Formula & Symmetry & System & Functional & Result \\
\hline
orthorhombic Mg2La3Au3Sn & Amm2 & Ag dopant on a Mg site, site fraction 1/8 & r2SCAN & unit cell dimension a 4.350 Å; lattice parameter b 13.26 Å; lattice parameter c 7.877 Å; average distance from the dopant site to its 12 nearest neighbors 3.268 Å; volumetric strain based on volume per atom -0.363 % \\
Cd3HgSe2Te2 & Amm2 & neutral Se-on-Hg antisite, 32-atom cell, from the pure elements & r2SCAN+rVV10 & defect formation energy 1.61 eV \\
orthorhombic MnRhP & Pnma & - & PBEsol & density of states N(E) averaged over approximately EF ± 0.4 eV 0.413 states/eV per atom; spin polarization near the Fermi level -20.15 %; shear modulus (VRH average) 81.75 GPa; polycrystalline Young's modulus (Hill) 216.8 GPa; maximum site-projected spin moment 3.012 Bohr magnetons; polycrystalline Poisson's ratio ν (Hill average) 0.326 \\
TbIr2Si2 & P4/nmm & (100) surface, 6.1 Å film & MACE-MPA-0 (machine-learned potential) & surface energy per unit area 1.60 J/m2 \\
(110) cubic HgF2 surface & Fm-3m & slab thickness = 15.7 Å & PBEsol & surface energy per unit area 0.43 J/m2 \\
triclinic MnSnF6 & P-1 & Cu dopant on a Mn site, site fraction 1/4 & HSE06 & unit cell dimension a 5.522 Å; lattice parameter b 5.557 Å; lattice parameter c 5.699 Å; average distance from the dopant site to its 6 nearest neighbors 2.040 Å; volumetric strain based on volume per atom -3.232 % \\
TaNbP2 & Pc & (010) surface, 14.1 Å film & LDA & work function φ 4.10 eV \\
tetragonal Pt5ZnAs & P4/mmm & Al dopant on an As site, site fraction 1/4 & r2SCAN & substitution energy E_sub -0.92 eV \\
orthorhombic BaMgSnAs2 & Cmc21 & - & PET-OMat-S (machine-learned potential) & shear modulus (VRH average) 16.38 GPa; polycrystalline Young's modulus (Hill) 41.38 GPa; polycrystalline Poisson's ratio ν (Hill average) 0.263; polycrystalline longitudinal elastic wave velocity vl 3.224 km/s; transverse sound velocity vt of the polycrystalline aggregate 1.829 km/s; θD^el 196.7 K \\
rhombohedral Cd7S2Te5 & R3m & neutral missing Te atom (site 4 of 5), calculated in a cell of 42 atoms & HISS & computed largest energy gap near the Fermi level 1.196 eV; computed energy gap between occupied and unoccupied states 1.196 eV \\
orthorhombic Rh4Cu2B3 & Amm2 & neutral missing Rh atom (site 2 of 4), calculated in a cell of 36 atoms & r2SCAN & density of states N(E) averaged over approximately EF ± 0.4 eV 0.293 states/eV per atom \\
orthorhombic MgZn5GeO8 & Immm & - & SCAN+rVV10 & average volume per atom 10.1 Å3/atom \\